First-principles data

crystal & system & functional & remark & result \\
\hline
vapor-phase conversion of GeH2(CH3)2 and Al(CH3)3 into GeH(CH3)3 and AlH(CH3)2 by exchange of ligands & - & CCSD(T)//ωB97X-D3(BJ) & not checked against measurements & reaction enthalpy at 298 K 9.8 kJ/mol \\
the gas-phase protolysis Ti(N(CH3)2)3Cp + HCOOH → Ti(N(CH3)2)2(HCOO)Cp + HN(CH3)2 & - & r2SCAN-D4//ωB97X-D3(BJ) & the same calculation in ωB97M-V missed its lab check on transition metals' reaction enthalpies & reaction enthalpy at 298 K -81.5 kJ/mol \\
vapor-phase conversion of MoH2Cl2 and AlH3 into MoH3Cl and AlH2Cl by exchange of ligands & - & PW6B95-D3(BJ)//ωB97X-D3(BJ) & not checked against measurements & reaction enthalpy at 298 K -9.0 kJ/mol \\
the gas-phase oxidative addition IrCl(CO)3 + CH3OH → IrH(CH3O)Cl(CO)3 & - & CCSD(T)//ωB97X-D3(BJ) & the same calculation in ωB97M-V missed its lab check on transition metals' reaction enthalpies & reaction enthalpy at 298 K 48.3 kJ/mol \\
protonolysis reaction ScBr2I(g) + HI(g) → ScBrI2(g) + HBr(g) & - & PBE0-D3(BJ)//ωB97X-D3(BJ) & the same calculation in ωB97M-V missed its lab check on transition metals' reaction enthalpies & reaction enthalpy at 298 K 10.2 kJ/mol \\
gas-phase protolysis Ni(tmeda)Cl2 + HN(CH3)2 → Ni(N(CH3)2)(tmeda)Cl + HCl & tmeda: tetramethylethylenediamine & PW6B95-D3(BJ)//ωB97X-D3(BJ) & the same calculation in ωB97M-V missed its lab check on transition metals' reaction enthalpies & reaction enthalpy at 298 K 149.0 kJ/mol \\
vapor-phase conversion of TaH2Br3 and AlH3 into TaH3Br2 and AlH2Br by exchange of ligands & - & PW6B95-D3(BJ)//ωB97X-D3(BJ) & not checked against measurements & reaction enthalpy at 298 K -1.5 kJ/mol \\
vapor-phase conversion of MoO(CH3)2Cl2 and Al(CH3)3 into MoO(CH3)3Cl and Al(CH3)2Cl by exchange of ligands & - & r2SCAN-D4//ωB97X-D3(BJ) & not checked against measurements & reaction enthalpy at 298 K -50.7 kJ/mol \\
the gas-phase silylation Ti(N(CH3)2)2Cl2 + Si2H6 → Ti(N(CH3)2)2(SiH3)Cl + SiH3Cl & - & PBE0-D3(BJ)//ωB97X-D3(BJ) & not checked against measurements & reaction enthalpy at 298 K 91.8 kJ/mol \\
the gas-phase insertion Ta(CH3)3Cl2 + SiHCl → Ta(SiHCl2)(CH3)3Cl & - & PW6B95-D3(BJ)//ωB97X-D3(BJ) & the same calculation in ωB97M-V missed its lab check on transition metals' reaction enthalpies & reaction enthalpy at 298 K -127.6 kJ/mol \\
the gas-phase protolysis RhCl(PF3)2 + H2O2 → Rh(OOH)(PF3)2 + HCl & - & CCSD(T)//ωB97X-D3(BJ) & the same calculation in ωB97M-V missed its lab check on transition metals' reaction enthalpies & reaction enthalpy at 298 K 17.6 kJ/mol \\
gas-phase ligand exchange VOCl3 + CH3CH(CH3)OH → VO(CH3CH(CH3)O)Cl2 + HCl & - & PBE0-D3(BJ)//ωB97X-D3(BJ) & the same calculation in ωB97M-V missed its lab check on transition metals' reaction enthalpies & reaction enthalpy at 298 K -26.4 kJ/mol \\
vapor-phase conversion of NbH3Cl2 and AlH3 into NbH4Cl and AlH2Cl by exchange of ligands & - & PW6B95-D3(BJ)//ωB97X-D3(BJ) & not checked against measurements & reaction enthalpy at 298 K 48.8 kJ/mol \\
gas-phase ligand exchange Ir(acac)(cod) + SiH(CH3)3 → IrH(cod) + Si(CH3)3(OC(CH3)(CHC(CH3)(O))) & acac: acetylacetonate, cod: 1,5-cyclooctadiene & PW6B95-D3(BJ)//ωB97X-D3(BJ) & not checked against measurements & reaction enthalpy at 298 K 139.2 kJ/mol \\
gas-phase ligand exchange VOCl3 + (CH3)3CNH2 → VO((CH3)3CNH)Cl2 + HCl & - & ωB97M-V//ωB97X-D3(BJ) & this method missed its lab check on transition metals' reaction enthalpies & reaction enthalpy at 298 K -8.6 kJ/mol; Gibbs energy of reaction at 100 °C and 1 bar 0.6 kJ/mol; Gibbs energy of reaction at 200 °C and 1 bar 3.5 kJ/mol; Gibbs energy of reaction at 300 °C and 1 bar 6.3 kJ/mol; Gibbs energy of reaction at 400 °C and 1 bar 9.1 kJ/mol \\
vapor-phase conversion of ZrH2F2 and SiH4 into ZrH3F and SiH3F by exchange of ligands & - & PBE0-D3(BJ)//ωB97X-D3(BJ) & not checked against measurements & reaction enthalpy at 298 K 121.7 kJ/mol \\
vapor-phase conversion of ReF6 and AlCl3 into ReClF5 and AlCl2F by exchange of ligands & - & CCSD(T)//ωB97X-D3(BJ) & not checked against measurements; strong spin-orbit coupling is left out & reaction enthalpy at 298 K -24.6 kJ/mol \\
isolated-molecule (gas-phase) reaction Sb(N(CH3)2)3 + HCl → Sb(N(CH3)2)2Cl + HN(CH3)2 & - & r2SCAN-D4//ωB97X-D3(BJ) & - & reaction enthalpy at 298 K -86.0 kJ/mol \\
vapor-phase conversion of ReF6 and BCl3 into ReClF5 and BCl2F by exchange of ligands & - & PW6B95-D3(BJ)//ωB97X-D3(BJ) & not checked against measurements; strong spin-orbit coupling is left out & reaction enthalpy at 298 K -57.4 kJ/mol \\
gas-phase reaction Ru(cymene)(chd) + CH3 → Ru(cyclo[C(C(CH3)2)CHCHC(CH3)CHCH])(chd) + CH4 & chd: 1,3-cyclohexadiene, cymene: p-cymene & PW6B95-D3(BJ)//ωB97X-D3(BJ) & the same calculation in ωB97M-V missed its lab check on transition metals' reaction enthalpies & reaction enthalpy at 298 K -84.2 kJ/mol \\
the gas-phase protolysis Al(CH3O)2Cl + CH3OH → Al(CH3O)3 + HCl & - & ωB97M-V//ωB97X-D3(BJ) & - & reaction enthalpy at 298 K 25.1 kJ/mol; Gibbs energy of reaction at 100 °C and 1 bar 32.4 kJ/mol; Gibbs energy of reaction at 200 °C and 1 bar 35.0 kJ/mol; Gibbs energy of reaction at 300 °C and 1 bar 37.6 kJ/mol; Gibbs energy of reaction at 400 °C and 1 bar 40.1 kJ/mol \\
vapor-phase conversion of GeCl3CH3 and Al(CH3)3 into GeCl2(CH3)2 and Al(CH3)2Cl by exchange of ligands & - & r2SCAN-D4//ωB97X-D3(BJ) & not checked against measurements & reaction enthalpy at 298 K -102.8 kJ/mol \\
gas-phase oxidative addition of H2O to IrCl3 to form IrH(OH)Cl3 & - & r2SCAN-D4//ωB97X-D3(BJ) & the same calculation in ωB97M-V missed its lab check on transition metals' reaction enthalpies; strong spin-orbit coupling is left out & reaction enthalpy at 298 K -46.4 kJ/mol \\
gas-phase ligand exchange AlH(CH3CH(CH3)O)(CH3) + SiH4 → AlH2(CH3CH(CH3)O) + SiH3CH3 & - & r2SCAN-D4//ωB97X-D3(BJ) & not checked against measurements & reaction enthalpy at 298 K 8.0 kJ/mol \\
the gas-phase ligand exchange HfH3F + AlH3 → HfH4 + AlH2F & - & PBE0-D3(BJ)//ωB97X-D3(BJ) & not checked against measurements & reaction enthalpy at 298 K 67.8 kJ/mol \\
vapor-phase conversion of MoOCl3 and SiH2Cl2 into MoH(O)Cl2 and SiHCl3 by exchange of ligands & - & PBE0-D3(BJ)//ωB97X-D3(BJ) & not checked against measurements & reaction enthalpy at 298 K -4.2 kJ/mol \\
protonolysis reaction AlF3(g) + CH3SH(g) → Al(CH3S)F2(g) + HF(g) & - & CCSD(T)//ωB97X-D3(BJ) & - & reaction enthalpy at 298 K 75.5 kJ/mol \\
protonolysis reaction Al(CH3)2Cl(g) + HBr(g) → Al(CH3)2Br(g) + HCl(g) & - & CCSD(T)//ωB97X-D3(BJ) & - & reaction enthalpy at 298 K 0.2 kJ/mol \\
gas-phase protonolysis SiH2(CH3)(N(CH3)2) + H2 → SiH3N(CH3)2 + CH4 & - & ωB97M-V//ωB97X-D3(BJ) & - & reaction enthalpy at 298 K -10.1 kJ/mol; Gibbs energy of reaction at 100 °C and 1 bar -18.7 kJ/mol; Gibbs energy of reaction at 200 °C and 1 bar -20.9 kJ/mol; Gibbs energy of reaction at 300 °C and 1 bar -22.7 kJ/mol; Gibbs energy of reaction at 400 °C and 1 bar -24.2 kJ/mol \\
gas-phase protolysis TaH2Cp2F + HF → TaHCp2F2 + H2 & - & PBE0-D3(BJ)//ωB97X-D3(BJ) & the same calculation in ωB97M-V missed its lab check on transition metals' reaction enthalpies & reaction enthalpy at 298 K -81.8 kJ/mol \\
gas-phase ligand exchange Sc(Me-amd)Cp2 + Si2H6 → ScHCp2 + CH3NC(CH3)N(CH3)SiH2SiH3 & Me-amd: N,N'-dimethylacetamidinate & r2SCAN-D4//ωB97X-D3(BJ) & not checked against measurements & reaction enthalpy at 298 K 151.7 kJ/mol \\
the gas-phase ligand exchange TaI5 + BCl3 → TaClI4 + BCl2I & - & PBE0-D3(BJ)//ωB97X-D3(BJ) & not checked against measurements & reaction enthalpy at 298 K 14.1 kJ/mol \\